Li4H16As3PC4O12 (space group P1) by DFT (PBEsol) (remark: doubtful: it includes the strain energy of another functional's geometry) -> formation energy per atom -1.0 eV/atom
orthorhombic NbV$_2$W$_9$ (space group Immm), +5.4% [010]/[001] shear strain by HSE12s -> computed bandgap 0.0 eV
monoclinic strontium superoxide (space group C2/c) by DFT (PBEsol) -> formation energy per atom -1.1 eV/atom
orthorhombic KBa$_2$BiO$_5$ (space group Immm) by LAK -> electron band mass 0.74 m₀
trigonal NaIn$_2$LaP$_2$ (space group P$\bar{3}$m1), in the unit cell of NaLi$_2$LaP$_2$ by vdW-DF2 -> density of electronic states g(E) within roughly 0.2 eV on either side of the Fermi level 0.341 states/eV per atom
tetragonal Ir$_5$InAl$_4$ (space group P4/mmm) by PET-OMAD-S (machine-learned potential) (remark: without LO-TO splitting) -> highest phonon wavenumber at q = 0 (without LO–TO splitting) 417 cm-1
orthorhombic C$_4$H$_6$I$_2$N$_2$Zn (space group Cmcm), 2 GPa by GLLB-SC (remark: doubtful) -> electron band mass 1.95 m₀
Rh4AuMg3 (space group P4/mmm) by BEEF-vdW -> density of electronic states g(E) within roughly 0.4 eV on either side of the Fermi level 0.875 states/eV per atom